First-principles data

monoclinic Ca4Ir4Ru3Au (P2/m, monoclinic) was studied in PET-OMat-S (machine-learned potential) (remark: doubtful: the cell and its end members may not have kept one structure), where its energy of mixing from CaIrAu and CaIrRu in the Imma structure equals -8.931 meV/atom.